Calculated properties

silver indium tungstate (AgInW2O8) (space group P2/c) | r²SCAN | hole effective mass m_h* at 24° from the (001) normal: 5.9 m₀ | m_h* (24° from a): 11 m₀ | hole eff. mass (b direction): 15 m₀
BeYF5 (space group C2/c) | r²SCAN | DOS effective mass m_d* of the conduction band: 0.64 m₀ | effective density of states in the conduction band at 300 K: 1.3e+19 per cm³ | E_CB2 − E_CB1: 0.58 eV | effective mass of a hole (m*_h): 12 m₀ | m_dh*: 17 m₀ | N_v at 300 K: 1.8e+21 per cm³
Au8Mn2Mg (space group C2/m) | r²SCAN | ⟨q_Bader⟩(Mg): 1.65 e | ⟨q_Bader⟩(Mn): 1.02 e | ⟨q_Bader⟩(Au): -0.46 e
Zn5Ca2Si (space group Cmcm) | r²SCAN | main component V_zz of the EFG tensor at Si: -1.30 ×10²¹ V/m² | Si-site field-gradient asymmetry parameter: 0.51